Compound & Theory & d(C–H) at the transition state for the bond being cleaved [angstrom] & Magnitude of the imaginary frequency at the transition state in the rigid-slab approximation [1/cm] & q_ads(TS), net Bader charge [e] & ZPVE correction to the forward barrier height [eV] \\
\hline
dissociation of adsorbed cyclo[C(C)CCHCHCHCH] into cyclo[C(C)CCCHCHCH]* and H* on Ru(10-15) & rev-vdW-DF2 & 1.67 & 982 & -1.26 & -0.20 \\